Calculated properties

Within r²SCAN, LaTaO4 [P2/c, No. 13] is found to have a phonon free energy at 50 K of 63 meV per atom, a phonon free energy at 100 K of 61 meV per atom, a phonon free energy at 200 K of 51 meV per atom, a phonon free energy at 298 K of 33 meV per atom, a phonon free energy at 600 K of -59 meV per atom and a phonon free energy at 1000 K of -236 meV per atom.